optPBE-vdW gives the (0001) surface of Co3Sn4 (R-3m) (8.8 Å film) (remark: doubtful: it includes the strain energy of another functional's geometry) an E_surf of 0.68 J/m².